* α-cristobalite SiO2(101) with 4.9 single silanols per nm², etch step (*O)3SiH + HF(g) + H2O(g) → (*O)2SiHF + *OH + H2O(g) (HF breaking the Si-O back bond, with H2O as the proton's relay), 1.63 nm² cell: HSE06-D3(BJ)//r2SCAN+rVV10 (remark: not checked against measurements) co-adsorption energy of the two reactant molecules (negative if bound) -1.29 eV, reaction energy ΔEr (free reactants → free products) 0.09 eV, net energy change from separated reactants to separated products at the best site located -0.38 eV, reaction energy from separated reactants to adsorbed products -0.40 eV